crystal; system; theory; result
ZrO2 (polar orthorhombic Pca2₁) doped with Lu on 6.25% of the cation sublattice and charge-balanced by vacancies on 1.56% of O sites; (001) film, -2% biaxial strain, one Zr30Lu2O63 SQS; r²SCAN+rVV10; "average Bader charge per Lu atom 2.20 e; average Bader charge per Zr atom 2.68 e; average Bader charge per O atom -1.35 e"
polar orthorhombic (Pca21) Hf0.5Zr0.5O2 with Lu on 6.25% of the cation sites and compensating vacancies on 1.56% of the O sites; (111) film at +2% biaxial strain, one quasi-random Hf15Zr15Lu2O63 cell; r²SCAN+rVV10; "average Bader charge per Lu atom 2.21 e; average Bader charge per Hf atom 2.73 e; average Bader charge per Zr atom 2.69 e; average Bader charge per O atom -1.36 e"
Lu-Nb co-doped Pbcn Hf0.5Zr0.5O2 (12.5 cat.% Lu, 12.5 cat.% Nb); zero external stress, random alloy modelled by one Hf12Zr12Lu4Nb4O64 SQS; r²SCAN+rVV10; "average Bader charge per Lu atom 2.23 e; average Bader charge per Hf atom 2.73 e; average Bader charge per Zr atom 2.70 e; average Bader charge per Nb atom 2.90 e; average Bader charge per O atom -1.34 e"
Lu-Ta co-doped Pbcn HfO2 (6.25 cat.% Lu, 6.25 cat.% Ta); zero external stress, random alloy modelled by one Hf28Lu2Ta2O64 SQS; r²SCAN+rVV10; "average Bader charge per Lu atom 2.23 e; average Bader charge per Hf atom 2.74 e; average Bader charge per Ta atom 3.05 e; average Bader charge per O atom -1.36 e"
HfO2 (polar orthorhombic Pca2₁) doped with Lu on 6.25% of the cation sublattice and charge-balanced by vacancies on 1.56% of O sites; (001) film, 0% biaxial strain, one Hf30Lu2O63 SQS; r²SCAN+rVV10; "average Bader charge per Lu atom 2.21 e; average Bader charge per Hf atom 2.73 e; average Bader charge per O atom -1.37 e"
tetragonal (P42/nmc) ZrO2 co-doped with 6.25 at.% Lu and 6.25 at.% Ta (cation basis); zero external stress, random alloy modelled by one Zr28Lu2Ta2O64 SQS; r²SCAN+rVV10; "average Bader charge per Lu atom 2.24 e; average Bader charge per Zr atom 2.70 e; average Bader charge per Ta atom 3.01 e; average Bader charge per O atom -1.34 e"
tetragonal (P42/nmc) ZrO2 co-doped with 12.5 at.% Lu and 12.5 at.% Ta (cation basis); zero external stress, random alloy modelled by one Zr24Lu4Ta4O64 SQS; r²SCAN+rVV10; "average Bader charge per Lu atom 2.24 e; average Bader charge per Zr atom 2.70 e; average Bader charge per Ta atom 3.00 e; average Bader charge per O atom -1.34 e"
antipolar orthorhombic Pbca HfO2 with a lutetium cation fraction of 18.8% and a compensating oxygen-vacancy concentration of 4.69% of O sites; zero external stress, random alloy modelled by one Hf26Lu6O61 SQS; r²SCAN+rVV10; "average Bader charge per Lu atom 2.22 e; average Bader charge per Hf atom 2.72 e; average Bader charge per O atom -1.38 e"